DFT results

At the r2SCAN+rVV10 level, TeS2 (R-3m) shows a hole effective mass mh* in the (001) plane of 0.55 m0 and a hole effective mass along the c axis of 0.99 m0.